{"compound": "HfCd", "space_group": "P4/nmm", "system": "same cell size and shape as HfAg", "method": "LDA", "density of states within about 0.2 eV of the Fermi level [states/eV per atom]": 0.733, "mean Fermi velocity [10⁵ m/s]": 3.867}
{"compound": "Pd₃In₂Sn₃", "space_group": "R3̄m", "system": "10 GPa", "method": "r²SCAN", "density of states within about 0.2 eV of the Fermi level [states/eV per atom]": 0.335}
{"compound": "V₂Cr₂C₃", "space_group": "C2/m", "system": "(001)-plane biaxial strain: +1.5%", "method": "SCAN", "density of states within about 0.2 eV of the Fermi level [states/eV per atom]": 0.656}
{"compound": "VPd2Au", "space_group": "R-3m", "method": "r²SCAN", "density of states within about 0.2 eV of the Fermi level [states/eV per atom]": 0.863, "mean Fermi velocity [10⁵ m/s]": 4.276}
{"compound": "chromium heminitride", "space_group": "P4₂/mnm", "method": "HSE", "density of states within about 0.2 eV of the Fermi level [states/eV per atom]": 0.673}
{"compound": "TcPt₃O₆", "space_group": "Cmmm", "system": "(010)-plane biaxial strain: -3%", "method": "AM05", "remark": "doubtful: the result may owe much to the strain of another method's geometry", "density of states within about 0.2 eV of the Fermi level [states/eV per atom]": 0.481}
{"compound": "Rh₂Pd₂SbAs", "space_group": "P4mm", "system": "under uniaxial strain of -1% in the [110] direction", "method": "HSE", "density of states within about 0.2 eV of the Fermi level [states/eV per atom]": 0.122}
{"compound": "W₂Co₃PtNi₂", "space_group": "Pmm2", "method": "GGA-PBEsol", "density of states within about 0.2 eV of the Fermi level [states/eV per atom]": 0.795}
{"compound": "CrPt₄AuP", "space_group": "P4/mmm", "system": "same cell size and shape as CrPt₄CoP", "method": "GGA-PBEsol", "density of states within about 0.2 eV of the Fermi level [states/eV per atom]": 0.688, "spin polarisation near the Fermi level [%]": 65.99, "shear modulus (Hill average) [GPa]": 87.51, "Young's modulus (Hill average) [GPa]": 240.9, "elastic constant C11 [GPa]": 405.5, "elastic constant C12 [GPa]": 310.6}
{"compound": "Sr₂Ru₄CuSb₃", "space_group": "P4̄m2", "method": "GGA-PBEsol", "density of states within about 0.2 eV of the Fermi level [states/eV per atom]": 0.727}
{"compound": "metallic lead", "space_group": "I4/mmm", "method": "optB88-vdW", "density of states within about 0.2 eV of the Fermi level [states/eV per atom]": 0.565, "mean Fermi velocity [10⁵ m/s]": 13.07, "elastic constant C11 [GPa]": 39.62, "elastic constant C12 [GPa]": 42.76, "elastic constant C13 [GPa]": 36.70, "elastic constant C33 [GPa]": 61.89}
{"compound": "Mg₃Pd₄Ga₂", "space_group": "P3̄m1", "method": "revTPSS", "density of states within about 0.2 eV of the Fermi level [states/eV per atom]": 0.367}
{"compound": "InBi₃Se₂Te₄", "space_group": "Imm2", "method": "LDA", "density of states within about 0.2 eV of the Fermi level [states/eV per atom]": 0.537}
{"compound": "AgSc2CSn", "space_group": "P4/mmm", "method": "WC", "density of states within about 0.2 eV of the Fermi level [states/eV per atom]": 0.403}
{"compound": "yttrium platinum borocarbide", "space_group": "I4/mmm", "system": "under uniaxial strain of -1% in the [001] direction", "method": "GGA-PBEsol", "density of states within about 0.2 eV of the Fermi level [states/eV per atom]": 0.357, "energy relative to the unstrained cell [meV/atom]": 1.267, "uniaxial stress, positive in tension [GPa]": -3.124}
{"compound": "Hf₂AuNiCu₂In₂", "space_group": "P4̄m2", "method": "r2SCAN+rVV10", "density of states within about 0.2 eV of the Fermi level [states/eV per atom]": 0.210}
{"compound": "Ag2SnSbS4", "space_group": "P2/m", "method": "r²SCAN", "density of states within about 0.2 eV of the Fermi level [states/eV per atom]": 0.199}
{"compound": "BaCa₃Sn₂Sb₄", "space_group": "C2", "system": "4 GPa", "method": "mBEEF", "density of states within about 0.2 eV of the Fermi level [states/eV per atom]": 0.346}
{"compound": "Zr4RuPd", "space_group": "P4/mmm", "method": "GGA-PBEsol", "density of states within about 0.2 eV of the Fermi level [states/eV per atom]": 0.798}
{"compound": "quaternary Heusler CrFeCoGe", "space_group": "F-43m", "system": "+1.6% biaxial strain in the (001) plane, other dimensions held", "method": "SCAN+rVV10", "remark": "doubtful: the cells may be in different spin or electronic states, so their differences needn't come from the stated change", "density of states within about 0.2 eV of the Fermi level [states/eV per atom]": 0.542, "mean Fermi velocity [10⁵ m/s]": 3.216, "spin polarisation near the Fermi level [%]": 27.24, "largest spin moment on one atom [μB]": 2.695}
{"compound": "Mo2S3", "space_group": "P21/m", "system": "+1.5% biaxial strain in the (001) plane", "method": "mBEEF", "remark": "doubtful: the average over energy may be far from the value at the Fermi level itself, and can even change the other way", "density of states within about 0.2 eV of the Fermi level [states/eV per atom]": 0.399}
{"compound": "Hg₃Ag", "space_group": "Pmm2", "system": "same cell size and shape as Au₃Ag", "method": "HSE", "density of states within about 0.2 eV of the Fermi level [states/eV per atom]": 0.223}
{"compound": "CoIn₄Cu₅", "space_group": "P3m1", "method": "r²SCAN", "density of states within about 0.2 eV of the Fermi level [states/eV per atom]": 0.402, "largest spin moment on one atom [μB]": 1.812}
{"compound": "Ti2Co7", "space_group": "Fmmm", "method": "optB86b-vdW", "density of states within about 0.2 eV of the Fermi level [states/eV per atom]": 1.403, "spin polarisation near the Fermi level [%]": -51.08, "largest spin moment on one atom [μB]": 1.224}